ordered Ta0.5Nb0.5N (Pmm2) by PBEsol → bulk modulus 350 GPa
rock-salt NbC (Fm-3m) by r²SCAN → bulk modulus 313 GPa; vs lab value: bulk modulus = 296 GPa
B3P2N (Imm2) by PBEsol → bulk modulus 207 GPa
L10 PtZn (P4/mmm) by PBE → bulk modulus 175 GPa